Calculated properties

crystal  symmetry  theory  formation energy per atom [eV/atom]
InTa₄Se₄S₄  F4̄3m  r2SCAN  -1.01
CsSrPuCl₆  P3̄1c  r2SCAN+U  -2.54
NaCm₂F₈  C2/m  r2SCAN  -3.69
C16H15NO2  P-1  r2SCAN+rVV10  -0.12
Co₂PdPt  Cmmm  r2SCAN  -0.05
Ca₂Pt₅Si₂  P4/mmm  r2SCAN  -0.97
Hf₃ZrCu₂  P4mm  r2SCAN  -0.15
CaIrTeO₆  P3̄1c  r2SCAN  -1.59
K₄AtBr₃  Cmmm  r2SCAN+rVV10  -1.84
TlMnSeF₂  P4/mmm  r2SCAN  -1.79
Rb₂KIrBr₆  Fm3̄m  r2SCAN+rVV10  -1.31
C₂H₅N₉O  P2₁/c  r2SCAN+rVV10  -0.06